Calculated properties

gaseous Mn(EtCp)(OH), name: (ethylcyclopentadienyl)(hydroxo)manganese by ωB97X-D3(BJ) => Mn Hirshfeld charge 0.43 e, EtCp ligand charge (Hirshfeld) -0.12 e, Hirshfeld charge of the hydroxo ligand -0.31 e, Hirshfeld spin on Mn 4.59, Hirshfeld spin population on the ethylcyclopentadienyl ligand 0.26, OH ligand Hirshfeld spin population 0.15
Ta at the Σ9 (114)[1-10] symmetric tilt grain boundary in fcc Ir, one solute atom per 1.25 nm² by PBEsol (remark: the same calculation in r2SCAN missed its lab check) => solute segregation energy to the lowest-energy site from a substitutional site in bulk Ir (negative if bound) -0.67 eV
m-HfO2(-111) surface with mixed hydroxylation, 2.3 bridging and 2.3 terminal OH per nm², reaction O-SiH2(NEt2)* + H2O → O-SiH2(OH)* + HNEt2 (co-reactant's ligand exchange; following O-H* + SiH2(NEt2)2 → O-SiH2(NEt2)* + HNEt2; the grafted Si is bonded to one O of the surface), A = 1.31 nm² per surface cell by HSE06-D3(BJ)//r2SCAN+rVV10 (remark: not checked against measurements; the by-product is still bonded) => E(adsorbed products) − E(separated reactants), before desorption -0.49 eV, energy cost of desorbing the gaseous product from the surface 0.15 eV
amorphous In-Ga-Zn-O (In:Ga:Zn = 2:1:3), O atom (neighbours Zn at 1.95 Å (which has 5 O), In at 2.08 Å (5 O), In at 2.10 Å (5 O); 2.4 Å from the defect) at interstitial H (charge -1; as H on metal; nearest metals In at 1.9 Å, In at 2.5 Å, In at 2.5 Å, Zn at 2.5 Å and Ga at 2.7 Å) by LAK on r2SCAN geometries (remark: such values missed their lab check; a learned potential made the glass; usually not the lowest form at this charge) => ¹⁷O quadrupole coupling C_Q (eQV_zz/h) 2.68 MHz, EFG asymmetry parameter η 0.71
O_i point defect near the interface of a-Al2O3 on a-InGaZn4O7, host a-Al2O3, depth from interface 1: 0.1 Å, bonded neighbors: 2 O at q = +2, 2 Al and 3 Zn at q = -2 by HSE06 (remark: one site in one model; its depth differs with its charge) => total spin magnetization in charge state +1 1 μB, nearest-neighbour distance of the O atom (O–O), q = +1 1.306 Å, atomic charge of O in the intrinsic atomic orbital basis, charge state +1 -0.40 e, largest local magnetic moment by Hirshfeld analysis, on O, charge state +1 0.48 μB
initially bare Cu(111), then modified (added H: 4.6 per nm²), recoil ejection of Cu from the surface, kick along the outward normal to the Cu atom, which has 9 Cu-Cu and 2 Cu-H bonds to the surface and lies 0.91 Å below the highest atom, 0.66 nm² cell at 0 K by PBEsol on r2SCAN geometries (remark: the same calculation in r2SCAN missed its lab check on differences between elements' cohesive energies) => neutral Cu removal energy at frozen geometry 5.26 eV
NH2/NH-terminated β-Si3N4(0001) (6.0 NH2 nm⁻², 6.0 NH nm⁻²), band of the Si-N stretch of NH2 bonded to Ru and Si (mixed with the motion of the slab's own bonds; one mode per cell) at the reacting site after the step Ru(dmbd)(CO)3 → Ru(dmbd)(CO)2* + CO (dmbd = 2,3-dimethylbutadiene), in-plane cell area of 1.5 nm² by rev-vdW-DF2 (remark: such values missed their lab check in r2SCAN+rVV10; the product may have lower forms) => wave number (harmonic) 733 cm^-1
AlInP2 (#115), Pb substituting for In (PbIn), atoms exchanged with reservoirs of the pure elements by rev-vdW-DF2 with HSE06 band edges (remark: not checked against measurements) => E_form (EF at midgap) 1.51 eV, ground-state defect charge for EF − EV = Eg/2 1 e
the gas-phase dissociative electron attachment e⁻ + SnCl3(NSi2H6) → SnCl3 + NSi2H6⁻ by CCSD(T)//ωB97X-D3(BJ) (remark: not checked against measurements) => thermodynamic threshold (T = 0 K) 0.46 eV
B4 OZn, N substituting for O complexed with S substituting for O (NO–SO), ground-state configuration in each charge state by HSE06 (remark: not checked against measurements) => lowest eigenvalue of the elastic dipole tensor in charge state 0 (positive for lattice expansion) 9.2 eV, middle principal value of the elastic dipole tensor Pij at q = 0 (positive = expands the crystal) 13.1 eV, largest eigenvalue of the defect force-dipole tensor at charge 0 (positive when the defect expands the lattice) 13.3 eV
baddeleyite (O2Zr), Ge substituting for Zr complexed with Sc substituting for Zr (GeZr–ScZr), charge 0, spin 1/2, about C1 symmetry, nucleus: Ge with 6 O at 1.86 to 2.02 Å, part of the defect, 1.86 Å from the atom with the most spin by PBEsol on HSE06 geometries (remark: a lower, rearranged state exists; the isotropic part lacks core polarization) => isotropic hyperfine coupling A_iso of the ⁷³Ge nucleus 7.03 MHz, ⁷³Ge axial hyperfine parameter b (defined by A∥ = a + 2b) 0.16 MHz
AlSb (F-43m) with Sn replacing 1.56% of the Al atoms (2.7×10²⁰ cm⁻³), neutral dopants in a periodic supercell, lattice constants fixed at the undoped r2SCAN+rVV10 values, without SOC by r²SCAN (remark: not checked against measurements) => calculated mean energy of the in-gap dopant band (VBM = 0) 1.39 eV, calculated onset of the in-gap impurity band (VBM set to zero) 1.12 eV, calculated top of the impurity band in the band gap, measured from the valence band maximum 1.47 eV, fractional occupancy f of the in-gap impurity band 49 %, percentage tin character of the dopant-induced band in the gap 20 %, degree of localisation of the in-gap impurity band on the atoms neighbouring Sn 44 %
isolated Rh adatom on Mo(211) by transition-state theory on RPBE with r2SCAN+rVV10's prefactor (remark: the same calculation in r2SCAN+rVV10 missed its lab check on barriers; the prefactor is assumed, and may be tenfold off) => adatom-surface atom exchange rate per path at 25 °C 3.1e-12 s⁻¹, adatom-surface atom exchange rate per path at 100 °C 1.9e-07 s⁻¹, adatom-surface atom exchange rate per path at 250 °C 0.054 s⁻¹, adatom-surface atom exchange rate per path at 400 °C 57 s⁻¹
near-interface O_3≡Si• defect in the nitrided SiO2/Si-strained Si0.75Ge0.25(110) stack, 6.1 Å into the amorphous SiO2 from interface 1, total charge +1, reaction: Si-H + H on an anion → bare Si + H2 by HISS (remark: one path at one site in one model; the same calculation in HSE06 missed its lab check) => forward energy barrier 0.63 eV, reverse activation energy 0.20 eV, energy change of the reaction (products minus reactants) 0.43 eV
Rh atom dissolved interstitially in amorphous Al3O3N, midgap Fermi level by r²SCAN (remark: not checked against measurements; a learned potential made the glass) => energetically favoured charge state 1 e
reaction SiH(CH3)3* → SiH(CH3)2* + CH3* on Ru(0001) precovered with 2.5 acac per nm², 1.59 nm² cell, acac: acetylacetonate by harmonic transition-state theory on RPBE//rev-vdW-DF2 (remark: the saddle has no imaginary mode on a rigid slab; DFT didn't follow the whole path; an earlier saddle may be higher; may be too fast, as any rise to the separated fragments isn't counted) => decadic logarithm of the forward rate coefficient in s⁻¹ at 200 °C -10.1, decadic logarithm of the forward rate coefficient in s⁻¹ at 300 °C -6.7, decadic logarithm of the forward rate coefficient in s⁻¹ at 400 °C -4.3
rutile GeO2 (P42/mnm) with Hf at 6.25% of the Ge positions and a dopant density of 2.2 × 10²¹ /cm³, host at its undoped r2SCAN lattice constants, with an ordered array of neutral impurities by r²SCAN (remark: not checked against measurements) => mean linear strain ε_lin if the fixed-cell constraint were released 0.721 %, lattice strain parallel to c on releasing the cell constraint 0.850 %, linear strain transverse to c on releasing the cell constraint 0.657 %, doping-induced linear strain coefficient β (ε = βN) 3.22 Å³, calculated bandgap variation arising from impurity-induced lattice strain alone -0.306 eV
Ga-Zn-O in the amorphous phase (Ga:Zn at. ratio 5:1), H atom (neighbours Ga at 1.57 Å (which has 4 O); nearest O at 2.45 and 2.49 Å) at an O vacancy with one H 2.9 Å away (charge 0; as H on metal; the missing O was bonded to 3 Ga; the metals nearest to the vacant site are Ga at 1.7 Å, Ga at 1.8 Å, Ga at 2.2 Å, Ga at 3.4 Å and Ga at 3.4 Å) by r²SCAN (remark: not checked against measurements; a learned potential made the glass; this form is never the stable one in HSE06) => ¹H isotropic hyperfine parameter a 14.8 MHz, smallest-magnitude eigenvalue of the ¹H hyperfine matrix 13.7 MHz, principal value of A(¹H) with the second-largest magnitude 13.8 MHz, principal hyperfine parameter Aii of ¹H (largest in magnitude) 17.0 MHz
amorphous SiO2 with 4.1×10¹⁴ F atoms/cm², etch step (*O)2SiF2 + Cl(g) → (*O)SiClF2 + *O• (Cl• breaking the Si-O back bond, from the Si side), starting geometry around one Si atom: Si-F bonds of 1.56 and 1.58 Å, Si-O bonds of 1.60 and 1.61 Å, in a cell of 1.45 nm² by transition-state theory on HSE06-D3(BJ)//r2SCAN+rVV10 (remark: this method missed its lab check on barriers; a lower path may exist; one patch of a glass that a learned potential made; one site of one small amorphous model; semilocal DFT tends to lower or remove radicals' barriers; the surface is metastable, as it has a lower form) => log10 k (k in s⁻¹) at 25 °C, starting from the adsorbed state -18.0, log10 k (k in s⁻¹) at 250 °C, starting from the adsorbed state -5.0
amorphous Ga2O3, Ga atom (neighbours O at 1.89, 1.91, 1.91, 1.96 and 2.05 Å; nearest metal Ga at 2.86 Å; 2.16 Å from the defect) at an O vacancy (charge +2; the missing O was bonded to 4 Ga; nearest metals Ga at 2.1 Å, Ga at 2.2 Å, Ga at 2.3 Å, Ga at 2.5 Å and Ga at 3.4 Å) by LAK on r2SCAN geometries (remark: such values missed their lab check; a learned potential made the glass) => ⁷¹Ga quadrupole coupling constant (C_Q) 14.9 MHz, EFG asymmetry parameter η 0.51
aqueous conversion of [Cr(C2H7O7P2)(H2O)5]²⁺ (octahedral, quartet, ligand bound by 1 phosphoryl O, protonated at alcohol O and phosphoryl O ×3) to [Cr(C2H7O7P2)(H2O)4]²⁺ (octahedral, quartet, ligand bound by 2 phosphoryl O, protonated at alcohol O and phosphoryl O ×3), balanced by liquid water; ligand, in any protonation state: 1-hydroxyethane-1,1-diphosphonate by PBE0-D3(BJ)/SMD//B3LYP-D4 with no outer waters (remark: not checked against measurements) => ΔG⦵ at 25 °C -6.9 kJ mol⁻¹
transition state for the gas-phase protolysis reaction Ga(C2H5)F2 + HF → GaF3 + C2H6, on the singlet surface by ωB97X-D3(BJ) => magnitude of the imaginary wavenumber 1155 cm^-1, additional inter-reactant Ga–H bond distance 1.83 Å, Mayer bond order for the additional inter-reactant Ga-H bond 0.12, total Hirshfeld charge of the reactant 1 fragment 0.07 e
gaseous HfBr4, name: hafnium tetrabromide by binary-encounter-Bethe (BEB) theory on G0W0 levels//ωB97X-D3(BJ) (remark: not checked against measurements) => total electron-impact ionization cross section Q_ion(100 eV) 19.2 Å², total electron-impact ionization cross section Q_ion(200 eV) 14.4 Å², total electron-impact ionization cross section Q_ion(500 eV) 8.09 Å², total electron-impact ionization cross section Q_ion(1000 eV) 4.82 Å²
amorphous In2O3, O atom (neighbours In at 2.08 Å (which has 5 O), In at 2.17 Å (6 O), In at 2.20 Å (6 O), In at 2.58 Å (6 O)), undefected host, quenched structure no. 5, broadening width 1 eV, energies corrected to reproduce the experimental peak in ZnO by r2SCAN with a full core hole (remark: such values missed their lab check; a learned potential made the glass) => oxygen K-edge photoabsorption onset (defined by σ reaching 0.25 Mb) 531.32 eV, O K-edge XAS centroid (528–548 eV) 537.83 eV, E_peak (O K-edge XAS, peak 1 of 2) 533.5 eV, energy of the 2nd of 2 peaks in the O K-edge XANES 537.9 eV